DFT results

Within DFT-r2SCAN, LaNiIn3 (I4mm) is found to have a reflectivity (450 nm) of 50 %, a reflectivity (550 nm) of 52 %, a reflectivity (633 nm) of 52 % and a reflectivity (650 nm) of 51 %.

Within r2SCAN+rVV10, Ca2Sc3Sb4 (P21/c) is found to have a volume per atom of 25.7 Å^3/atom.

PdTe (R-3m) was studied in r2SCAN+rVV10, where its Bader volume averaged over Pd sites equals 17.7 Å³ and its Bader volume averaged over Te sites equals 27.6 Å³.

Within DFT-r2SCAN, MgHfRhCu (F-43m) is found to have a reflectance trough wavelength of 520 nm and a minimum reflectance of the dip of 34 %.